With scalar-relativistic PBE0, we obtain for a two-atom system of uncharged C and In in free space (lowest state found, classical two-body scattering using the repulsive portion of V(R), COM collision energy) (remark: not checked against measurements) a momentum-transfer cross section (at 100 eV) of 2.68 Å², a momentum-transfer cross section (at 300 eV) of 1.54 Å², a momentum-transfer cross section (at 1000 eV) of 0.747 Å² and a momentum-transfer cross section (at 3000 eV) of 0.325 Å². With harmonic transition-state theory on r2SCAN+rVV10//rev-vdW-DF2, we obtain for the reaction CH3NH2* → CH3* + NH2* on Mo(321) (remark: the same calculation in rev-vdW-DF2 missed its lab check on barriers) a log10 of the forward rate constant in s⁻¹ (200 °C) of 2.4, a log10 of the forward rate constant in s⁻¹ (300 °C) of 4.3, a log10 of the forward rate constant in s⁻¹ (400 °C) of 5.7, a log10 of the backward rate constant in s⁻¹ (300 °C, per site at unit coverages) of -14.2 and a log10 of the reaction probability per collision from the gas (300 °C) of -0.1. Calculations on an In atom (bonded to 5 O; 2.50 Å from the defect) at interstitial H (charge +1; as a hydroxyl; nearest metals In at 2.5 Å, In at 2.6 Å, In at 2.7 Å, In at 2.9 Å and In at 3.0 Å) in indium zinc oxide (amorphous, 5 In per 1 Zn) with LAK on r2SCAN geometries (remark: such values missed their lab check, which had only other elements; a learned potential made the glass) yield a quadrupole coupling C_Q of ¹¹⁵In of 319 MHz. With r2SCAN + transition-state theory, we obtain for an O vacancy in amorphous InGaZnO4 (cooled at 270 K/ps) (168-atom sample no. 4) (remark: a learned potential made the glass; not checked against measurements; corrected for the glass's own relaxation) an activation energy of the defect's diffusivity (charge +2, 100 to 400 °C) of 1.80 eV and a log10 of the diffusivity's Arrhenius prefactor in cm²/s (charge +2, 100 to 400 °C) of -1.3. With r2SCAN-D4/SMD//B3LYP-D4 with 12 explicit outer waters, we obtain for the aqueous equilibrium [Fe(H2O)6]²⁺ + Cl⁻ ⇌ [FeCl(H2O)5]⁺ + H2O (remark: the same calculation in ωB97M-V/SMD missed its lab check; the method's mean absolute error on like measurements is 1.9 log units) a log10 of the binding constant at 25 °C of -0.7. With r2SCAN ΔSCF on r2SCAN+rVV10 geometries, we obtain for a surface Ti atom (bonded to H and 5 N; 0.1 Å below the adsorbate-free surface's top heavy atom; one of 2 alike) beside intact adsorbed SiH3(NiPr2) on bare TiN(100) (coverage 0.86 per nm²) (remark: its lab check passed, but had no case like this) a core-level Ti 2p3/2 binding-energy shift (relative to the substrate's own line) of 0.06 eV, an initial-state part of the Ti 2p3/2 shift (relative to the substrate's own line) of 0.12 eV and a final-state (screening) part of the Ti 2p3/2 shift (relative to the substrate's own line) of -0.06 eV. Calculations on Os at an interstitial site (Os<sub>i</sub>) in silicon (Si) (net spin moment: 1 μB for charge +1, 2 μB for charge 0) with r2SCAN (remark: such values missed their lab check) yield an emission width at 0 K (electron capture at charge +1) of 0.05 eV and an emission width at 0 K (hole capture at charge 0) of 0.05 eV. Calculations on the (110) surface of HfN [Fm-3m] (16.0 Å slab, relaxed in the 1×1 cell, cut between atomic planes 1.60 Å apart, with Hf and N outermost on both sides, for the outermost Hf atom) with r2SCAN (remark: r2SCAN probably overstates the clean faces' magnetism) yield an outward displacement from the bulk site of -0.03 Å, a lateral displacement from the bulk site of 0.00 Å, a Bader charge of 1.58 e, a shortest Hf-N distance of 2.209 Å and an atomic magnetic moment of 0.52 μB. Calculations on PH3 adsorbed on amorphous SiO<sub>2</sub> dried to 1.4 free OH per nm², with strained Si atoms exposed (lateral cell area: 1.45 nm²) with transition-state theory on rev-vdW-DF2//r2SCAN+rVV10 (remark: not checked against measurements; one patch of a glass that a learned potential made; the slab has a lower form) yield a Arrhenius activation energy of molecular desorption (250 °C) of 0.48 eV, a log10 of the rate constant of molecular desorption in s⁻¹ (150 °C) of 9.9, a log10 of the rate constant of molecular desorption in s⁻¹ (250 °C) of 11.0, a log10 of the rate constant of molecular desorption in s⁻¹ (350 °C) of 11.7 and a log10 of the rate constant of molecular desorption in s⁻¹ (450 °C) of 12.2. Calculations on a free-standing (110) film of 4 cation layers cut from rutile (P42/mnm) TiO2 (2×1 cell, with 1 NH3 taken up on each face per 38 Å² cell) with r2SCAN+rVV10 (remark: not checked against measurements; these methods wrongly put other TiO2 phases below rutile) yield an energy relative to the bulk rutile (P42/mnm) phase and free NH3 at 0 K of 96.5 meV per cation. Calculations on GaAs:S (F-43m, N_S = 8.1×10²⁰ cm⁻³, 3.7% of As sites) (neutral dopants in a periodic supercell, undoped r2SCAN lattice parameters, without SOC) with HSE06 on r2SCAN geometries (remark: not checked against measurements; the Fermi level is uncertain; the sampled k-points may miss some valleys) yield a Fermi level above the conduction band edge of 0.951 eV. Calculations on the reaction NH3(g) → NH2* + H* (dissociative adsorption; NH2 goes to the Si atom and H to the C atom) at an atom of a step's edge and the lower terrace's nearest (bare C and bare Si) on H-precovered 4H-SiC(0001) surface with bilayer steps, bare only where the reaction needs open sites (2.62 nm² slab cell) with HSE06-D3(BJ)//r2SCAN+rVV10 (remark: not checked against measurements) yield an adsorption energy before reaction (negative if bound) of -0.29 eV and a reaction energy (from the separated reactants to the product) of -4.27 eV. With r2SCAN, we obtain for wurtzite-structure ZnO with 16.7% of its cation sites occupied by Mg (σ = 0, Zn<sub>40</sub>Mg<sub>8</sub>O<sub>48</sub> SQS (one configuration), homogeneous P reversal, wurtzite → h-BN-like → inverted wurtzite) (remark: not checked against measurements) a switching barrier of 87.9 meV per formula unit and an energy of the reversed state relative to the start, with the dopants left in place of -0.1 meV per formula unit. With B2GP-PLYP-D3(BJ)//ωB97X-D3(BJ), we obtain for the gas-phase dissociation Si(NMe2)3(NEtMe) → Si(NMe2)3 + NEtMe (remark: not checked against measurements) a bond dissociation energy at 0 K of 4.20 eV. Calculations on gaseous WCl5(OEt)⁻ (doublet, anion of: pentachloro(ethoxo)tungsten) with ωB97X-D3(BJ) yield a largest Cl-W-O angle of 170 degrees. Calculations on vacancy-mediated Ag diffusion on the Ru sublattice in ruthenium (Ru) (path: the lowest for long-range travel) with RPBE yield a migration barrier of 2.24 eV.